formula & space group & theory & result \\
\hline
Pd₁₁AgSn₂Te₄ & P4mm, #99 & r²SCAN & energy of formation -0.29 eV/atom \\
ZnBe₃Se₄ & P3m1, #156 & HSE & net moment 0.00 μB/atom \\
Gd5Si3 & P63/mcm & r²SCAN & energy of formation -0.73 eV/atom \\
MoBSe₃ & P3̄m1, #164 & HSE & calculated least direct gap 1.96 eV; calculated band gap with spin-orbit coupling 1.52 eV \\